C5H4N2Se2 (P21/m), +1% biaxial strain in the (010) plane; rVV10; energy relative to the unstrained structure: 0.421 meV per atom; mean in-plane stress (negative in compression): 0.547 GPa
RuAl$_2$ (Fddd), -2% biaxial strain parallel to (001); PBEsol; energy relative to the unstrained structure: 13.66 meV per atom; mean in-plane stress (negative in compression): -8.358 GPa
Ba$_3$ZrTi$_2$O$_9$ (Pmm2), +3% biaxial strain parallel to (010); r2SCAN; energy relative to the unstrained structure: 17.08 meV per atom; mean in-plane stress (negative in compression): 6.495 GPa
NbMo3CN3 (P3m1), +2.4% biaxial strain in the (0001) plane, other dimensions held; r2SCAN (remark: doubtful); energy relative to the unstrained structure: 27.14 meV per atom